Simulation summary

HSE06 (partly with r²SCAN force constants) + T-matrix and Boltzmann transport gives Sn_As in InAs (q = -1, defect density 1×10²⁰ cm⁻³, without phonon-carrier scattering) (remark: the same calculation in r2SCAN missed its lab check on dopants that give free carriers; the defect's scattering is probably a little low) a relative decrease in lattice thermal conductivity κL at 300 K of 29 % and a 300 K thermal resistivity rise due to defects of 15 m K/kW.
optB88-vdW//rev-vdW-DF2 predicts that the reaction CH3CH2CH* → CH3CH2C* + H* on Al-terminated RuAl(100) (remark: not checked against measurements) has a reaction energy for separately adsorbed reactants and products of 0.73 eV.